orthorhombic Rh₅Pd [Cmmm]; DFT-r2SCAN; Rh 4d partial density of states at the Fermi level per eV per Rh atom 1.51; Pd 4d partial density of states at the Fermi level per eV per Pd atom 0.85
orthorhombic LaMgGe₂ [Pnma]; DFT-r2SCAN; La 5d partial density of states at the Fermi level per eV per La atom 0.45; La 4f partial density of states at the Fermi level per eV per La atom 0.12; Ge 4s partial density of states at the Fermi level per eV per Ge atom 0.049; Ge 4p partial density of states at the Fermi level per eV per Ge atom 0.23